DFT results

Cd₄BeTe₅ [I4̄, No. 82], gap: HSE06, wavelength: 589, thickness: 30 by r2SCAN with independent particles and HSE06's gap, at long wavelengths -> zero-frequency IPA refractive index n(0) 2.68, IPA birefringence Δn(0) in the static limit 0.013
BaTa₂V₂O₁₁ [R3̄m, No. 166] by r2SCAN with independent particles and HSE06's gap, at 589 nm -> Δn at 589 nm (for hν < direct E_g) 0.011, refractive index at 589 nm (for photon energies below the direct gap) 2.06
zircon-type LuAsO₄ by r²SCAN -> lattice thermal conductivity along the most conductive direction at room temperature (BTE, r2SCAN) 12.43 W/(m·K)
SrPtZn(101) surface [Pnma, No. 62] by r²SCAN -> work function Φ 2.40 eV
AlS [P6₃/mmc, No. 194] by TASK -> theoretical energy difference ΔE_g between the smallest direct and fundamental band gaps in TASK 0.96 eV
In2Te2S [R3m], temperature: 600, bands: hse06, carriers: holes, doping: 19 by strained cells' levels (r2SCAN, without spin-orbit coupling) -> deformation potential E_def of the valence band 3.5 eV
CuMg₂V₂O₈ [P2₁/c, No. 14] by r2SCAN+U with the gap of HSE06, with independent particles -> 365 nm k value of the film 0.00, refractive index n of the film at 365 nm 2.16
Tm₅Al₂O₂(011) surface [Imma, No. 74] by r²SCAN -> work function Φ 3.37 eV